Calculated properties

| Formula | Symmetry | Case | Theory | Result | observed |
|---|---|---|---|---|---|
| alpha-Li$_2$O | - | +1.6% biaxial strain in the (110) plane | AM05 | calculated VBM–CBM gap 4.8 eV | unstrained Li2O (Fm-3m): band gap 8.0 eV (single crystal) |
| GaZn$_2$AgS$_4$ | I-42m | - | DFT-r2SCAN | formation energy per atom -0.8 eV atom⁻¹ | - |